Computed values

Within PBE, the (100) surface of LaSi2TaO8 (I-4m2) (6.9 Å film) is found to have an E_vac − E_VBM of 7.32 eV.

The (110) surface of SrCaPBr (P4/mmm) (12.3 Å film) was studied in r²SCAN, where its E_vac − E_VBM equals 3.39 eV.

Within PBE, a (11-20)-oriented film of RbCsI2 (≈11-Å-thick layer, film plane {110} in the underlying cubic frame, outermost Rb exchanged for K) is found to have an E_vac − E_VBM of 5.28 eV.

Within rSCAN, a (11-20)-oriented surface of GeSi2 (P3m1, No. 156) (H-capped slab of thickness 3.9 Å) is found to have an E_vac − E_VBM of 5.24 eV.

Within PBE, a (100)-oriented surface of NiMgF4 (Cmmm, No. 65) (13.2 Å slab) is found to have an E_vac − E_VBM of 7.04 eV.

Within r2SCAN+D3(BJ)-ATM, a (110)-oriented surface of pyrite IrO2 (3.4 Å slab) is found to have an E_vac − E_VBM of 5.06 eV.

Within PBE, a 2D form of Bi2Sb4Se6Te3 is found to have an E_vac − E_VBM of 5.27 eV.

A 2D form of GeTiO3 (R-3, No. 148) (1L) was studied in MS2, where its E_vac − E_VBM equals 5.97 eV.